First-principles data

compound; symmetry; system; method; V/N [Å³ per atom]
IrNiSi₄; R3̄m; at 2.5 GPa; PBEsol; 14.0